First-principles data

Task: estimate the r2SCAN result for LaIr2Ga5 in Immm.
Answer: Ir–Ga nearest-neighbor distance 2.37 angstrom and La–Ga nearest-neighbor distance 3.37 angstrom

Q: What does r2SCAN give for Ca4PdGe3 in Pmm2, #25?
A: The Pd–Ge nearest-neighbor distance is 2.47 angstrom, the smallest germanium–germanium separation d_min is 2.60 angstrom and the Ca–Ge nearest-neighbor distance is 3.07 angstrom.

Q: What does r2SCAN+rVV10 give for Y6ZnTe5 in C2/m, #12?
A: The Y–Zn nearest-neighbor distance is 2.82 angstrom and the Y–Te nearest-neighbor distance is 3.07 angstrom.

Task: estimate the r2SCAN result for La6MgGa in I4/mmm, #139.
Answer: La–Ga nearest-neighbor distance 3.33 angstrom, La–Mg nearest-neighbor distance 3.33 angstrom and smallest lanthanum–lanthanum separation d_min 3.75 angstrom

Q: What does r2SCAN give for YbOsSi in P4/nmm, #129?
A: The Os–Si nearest-neighbor distance is 2.43 angstrom and the Yb–Os nearest-neighbor distance is 2.97 angstrom.

Task: estimate the r2SCAN result for Ca3PtCu in Pmmn.
Answer: Pt–Cu nearest-neighbor distance 2.50 angstrom and Ca–Pt nearest-neighbor distance 2.93 angstrom

Q: What does r2SCAN+U give for MgW4O12 in P1?
A: The W–O nearest-neighbor distance is 1.78 angstrom and the Mg–O nearest-neighbor distance is 2.12 angstrom.

Q: What does r2SCAN give for MgTiZn2 in Fm-3m, #225?
A: The Mg–Zn nearest-neighbor distance is 2.74 angstrom and the Ti–Zn nearest-neighbor distance is 2.74 angstrom.

Task: estimate the r2SCAN result for MgNi2Pd8 in P-1, #2.
Answer: Ni–Pd nearest-neighbor distance 2.59 angstrom and Mg–Pd nearest-neighbor distance 2.75 angstrom

Task: estimate the r2SCAN+U result for CaFe2CmO6 in P-1, #2.
Answer: Fe–O nearest-neighbor distance 1.91 angstrom, Ca–O nearest-neighbor distance 2.34 angstrom and shortest Cm–O bond length 2.35 angstrom

Q: What does r2SCAN give for SrMgCu2 in R-3m, #166?
A: The Mg–Cu nearest-neighbor distance is 2.60 angstrom and the Sr–Cu nearest-neighbor distance is 3.03 angstrom.

Task: estimate the r2SCAN result for PtZnSn in F-43m, #216.
Answer: Pt–Sn nearest-neighbor distance 2.67 angstrom and Pt–Zn nearest-neighbor distance 2.67 angstrom

Task: estimate the r2SCAN result for IrPt3B2 in C2/m.
Answer: Ir–B nearest-neighbor distance 2.06 angstrom and Pt–B nearest-neighbor distance 2.16 angstrom

Task: estimate the r2SCAN result for Ba7Mg2Au2 in Cmmm, #65.
Answer: smallest magnesium–magnesium separation d_min 3.04 angstrom and Ba–Au nearest-neighbor distance 3.23 angstrom

Q: What does r2SCAN give for Ba2Cu2PtO6 in R-3m, #166?
A: The Cu–O nearest-neighbor distance is 1.83 angstrom, the Pt–O nearest-neighbor distance is 2.02 angstrom and the Ba–O nearest-neighbor distance is 2.73 angstrom.

Q: What does r2SCAN give for RbHgF5 in C2/m, #12?
A: The Hg–F nearest-neighbor distance is 1.93 angstrom and the Rb–F nearest-neighbor distance is 2.79 angstrom.